DFT results

Task: estimate the PBEsol result for Nb migration along the Ti-terminated Ir(111)/TiN(111) coincidence interface (16:13 supercell match, relative rotation 13.9°, with the strain (0.8% and 0.8%) applied to TiN) (remark: the same calculation in r2SCAN missed its lab check; an idealized interface; metastable, as the host can rebuild around the defect).
Answer: energy of the Nb–vacancy pair on the Ir lattice sites above the Nb ground-state configuration there 1.23 eV